formula & symmetry & method & shear modulus G [GPa] & modulus of elasticity [GPa] \\
\hline
CdBeSiTe4 & I-4 & r²SCAN+rVV10 & 19 & 48 \\
orthorhombic ZnSiN$_2$ & No. 33 & r²SCAN+rVV10 & 127 & 320 \\
Co2MnSn & Fm-3m & r2SCAN & 92 & 235 \\
GaZn$_2$AgTe$_4$ & No. 121 & r²SCAN+rVV10 & 21 & 56 \\
Bi$_2$Ca$_5$SrBaSiO$_6$ & No. 38 & r2SCAN & 35 & 86 \\
Tm6RuTe2 & P-62m & r2SCAN & 25 & 67 \\
cuspidine-type Ga$_2$Pr$_4$O$_9$ & - & r2SCAN & 53 & 138 \\
ordered K$_{0.5}$Na$_{0.5}$S$_2$ & No. 122 & r²SCAN+rVV10 & 9 & 24 \\
Hf$_5$RbN$_6$ & No. 187 & r2SCAN & 114 & 284 \\
Hf$_7$O$_8$N$_4$ & No. 2 & r2SCAN & 89 & 235 \\
InPt$_2$Pr$_2$ & No. 127 & r2SCAN & 33 & 88 \\
Zn5I2O12 & Pn-3 & r2SCAN & 56 & 150 \\
Rb31Ga(BF4)2Br24Cl6 & R3m & r²SCAN+rVV10 & 7 & 19 \\
Fe5GeB2 & I4/mcm & r2SCAN & 113 & 285 \\
W$_2$Ti$_3$C$_4$N & No. 186 & r2SCAN & 227 & 551 \\
ordered Ga$_{0.5}$Al$_{0.5}$Ge$_{0.75}$Si$_{0.25}$Se & No. 160 & r²SCAN+rVV10 & 24 & 59 \\
Cd$_2$Ir$_5$SiB$_2$ & No. 127 & r2SCAN & 101 & 268 \\
Zr4Mn3Fe3Ni2 & P63/mmc & r2SCAN & 71 & 177 \\
ordered Sr$_{0.5}$Ca$_{0.5}$UO$_4$ & No. 166 & r2SCAN & 61 & 162 \\
Sc$_{14}$K$_4$S$_{21}$ & No. 12 & r2SCAN & 34 & 85 \\
Zn4TeSeS2 & I-4 & r2SCAN & 31 & 81 \\
Ti$_4$NaSiN$_3$ & No. 63 & r2SCAN & 50.7 & 130 \\
monoclinic Cu2GeS3 & Cc & r²SCAN+rVV10 & 37 & 97 \\
Bi$_3$LiO$_8$ & No. 14 & r2SCAN & 54 & 140 \\